First-principles data

[rev-vdW-DF2] dissociation of adsorbed AlH₂(N(CH₃)₂) into adsorbed AlH₂ and adsorbed N(CH₃)₂ on Al-terminated Al₃Ta(110) (remark: this method puts whole depositions too far uphill): ΔE_rxn (species adsorbed separately) = 0.56 eV
[optB88-vdW//r2SCAN+rVV10] bare TiN(100), reaction [C2H3O2]* + Mo(C6H6)2 → [C2H3O2]Mo(C6H6)* + C6H6 at a full inhibitor layer of acetic acid (bound by AcOH → C2H3O2* + ½ H2; 5.6 per nm²), 1.78 nm² cell (remark: not checked against measurements; a structure isn't fully relaxed): E(adsorbed products) − E(separated reactants) = 1.29 eV, ΔE, separated reactants → separated products = 1.88 eV
[rev-vdW-DF2 on r2SCAN+rVV10 geometries] amorphous Hf2Si2O5N2, reaction Si-N + H2O → Si-OH + H-N of one molecule with one Si-N bond, at one 1.69 Å bond picked as typical, with the attacked Si bonded to 3 O and 1 N, and the leaving N to 2 Si and 1 Hf at angles of 121° and 139° to the bond (remark: the same calculation in r2SCAN+rVV10 missed its lab check on reaction energies; a learned potential made the glass; other bonds change too; the search is unsure in glasses with a metal; the attacked bond doesn't fully break): net reaction energy E_rxn (reference: molecule in vacuum and empty glass matrix, negative values favorable) = 0.33 eV
[r2SCAN+rVV10] Mo(110) (clean surface), reaction MoOF4 → MoOF3* + F* at a full inhibitor layer of butanethiol (bound by BuSH → C4H9S* + ½ H2; 5.9 per nm²), 1.54 nm² cell (remark: not checked against measurements; the inhibitors move aside, over an unknown barrier): E(adsorbed products) − E(separated reactants) = -1.65 eV
[rev-vdW-DF2//r2SCAN+rVV10] otherwise clean Si(001)-2×1, reaction SiH2* → SiH* + H* (decomposition of an adsorbed fragment; the group's H moves to a surface Si atom that is bonded to its site) bridging neighbouring atoms of two dimers in one row (Si and Si), 2.36 nm² cell (remark: not checked against measurements; the reference surface relaxed to a lower form): reaction energy ΔE = -0.02 eV, reaction energy to the product at the most stable site found = -0.58 eV
[rev-vdW-DF2] reaction CpH* → (Cp)* + H* on Ru/Si-terminated CsCl-type RuSi(110) (remark: not checked against measurements): ΔE_rxn (species adsorbed separately) = 0.29 eV
[HSE06-D3(BJ)//r2SCAN+rVV10] a-SiO₂ (4.1 OH/nm²), reaction O-H* + Hf(MeCp)2Me(OMe) → O-Hf(MeCp)2(OMe)* + CH4 (Hf(MeCp)2Me(OMe) = methoxo(methyl)bis(methylcyclopentadienyl)hafnium) at a full inhibitor layer of acetic acid (bound by AcOH + OH* → C2H3O2* + H2O; 3.4 per nm²), 1.45 nm² cell (remark: not checked against measurements; a spectator ligand has slipped on or left its metal; one patch of a glass that a learned potential made; the slab has a lower form): E(adsorbed products) − E(separated reactants) = -0.84 eV, ΔE, separated reactants → separated products = -0.66 eV
[r2SCAN+rVV10//rev-vdW-DF2] Langmuir–Hinshelwood step cyclo[CCH(O)CHCHCHCH₂](a) + O(a) → cyclo[CCH(O)CHCHCHCH](a) + OH(a) over Rh(211) (remark: not checked against measurements; the slab's lower magnetic state isn't used): ΔE_rxn (species adsorbed separately) = -0.48 eV
[RPBE//rev-vdW-DF2] formation of MoCl₄* and Cl* from MoCl₅* on the Mo/N-terminated β-Mo₂N(001) slab (remark: this method puts whole depositions too far uphill): ΔE_rxn (species adsorbed separately) = -0.75 eV
[r2SCAN+rVV10//rev-vdW-DF2] AlH(N(CH₃)₃)* → AlH* + N(CH₃)₃* on the Ir(111) surface (remark: this method puts whole depositions too far uphill; a bond is so stretched that an adsorbate may be little more than its pieces): ΔE_rxn (species adsorbed separately) = 0.55 eV
[optB88-vdW//rev-vdW-DF2] splitting of CH₂OH* into co-products CH₂* and OH* on the (111) face of nickel (remark: not checked against measurements): ΔE_rxn (species adsorbed separately) = -0.71 eV
[rev-vdW-DF2//r2SCAN+rVV10] hydroxylated monoclinic ZrO2(-111), with 2.3 terminal OH, 2.3 bridging OH and 2.3 H2O per nm², reaction O-H* + GaMe3 → O-GaMe2* + CH4 (first ligand exchange), 1.33 nm² cell (remark: not checked against measurements): energy of reaction between isolated reactants and isolated products = -1.82 eV, reaction energy from separated reactants to adsorbed products, before desorption = -2.05 eV, energy needed to release the adsorbed product into the gas phase = 0.23 eV
[rev-vdW-DF2] CH₃NH(ads) → CH₃(ads) + NH(ads) on mixed-terminated (Al/Co) CoAl(110) (remark: not checked against measurements): ΔE_rxn (species adsorbed separately) = -0.65 eV
[RPBE//rev-vdW-DF2] the reaction BHOH* → BOH* + H* on W(110) (remark: not checked against measurements): ΔE_rxn (species adsorbed separately) = -0.18 eV
[rev-vdW-DF2] Langmuir–Hinshelwood step cyclo[CH₂CH₂CHCHCH₂CHCHCH](a) + O(a) → cyclo[CH₂CHCHCH₂CHCHCHCH](a) + OH(a) over Cu(111) (remark: not checked against measurements): ΔE_rxn (species adsorbed separately) = -0.23 eV
[optB88-vdW//rev-vdW-DF2] Al(CH₂CHCH₂)(C₂H₅)₂(ads) → Al(CH₂CHCH₂)(C₂H₅)(ads) + C₂H₅(ads) on mixed-terminated (Al/Ni) NiAl(110) (remark: this method puts whole depositions too far uphill): ΔE_rxn (species adsorbed separately) = 0.03 eV